Simulation summary

Q: What does GGA-PBE give for YCo3Rh2 (P6/mmm)?
A: The maximum atomic magnetic moment μ_max is 1.77 μB, the saturation magnetization is 0.77 T, the magnitude of the spin polarization at the Fermi level is 53 % and the ferromagnetic stabilization energy relative to the lowest competing magnetic order is 25 meV per magnetic atom.

Task: estimate the r2SCAN meta-GGA result for GdFe2Ni3 (P6/mmm).
Answer: mass density 8.70 g/cm^3, formation energy with respect to competing phases 34 meV atom⁻¹, cohesive energy Ec 4.74 eV per atom and DOS at the Fermi level 0.51 per eV per atom

Q: What does HSE06 hybrid DFT give for Tl4WO5 (Pc)?
A: The calculated minimum vertical gap between the valence and conduction bands is 2.78 eV.

Task: estimate the HSEsol result for KMgSb (P4/nmm).
Answer: calculated bandgap 1.88 eV

Q: What does r2SCAN meta-GGA give for Ca3CdPb2 (Cmmm) (without spin polarization)?
A: The ΔHf is -0.59 eV per atom.

Q: What does r2SCAN+rVV10 give for Tl4TeO5 (P-1)?
A: The ΔHf is -0.96 eV per atom.

Q: What does vdW-DF-cx give for HfGePo2Te2 (Cm)?
A: The atomic volume is 29.6 Å³/atom.

Task: estimate the r2SCAN meta-GGA result for SrSnN2 (P3m1).
Answer: magnetic moment per atom 0.00 μB per atom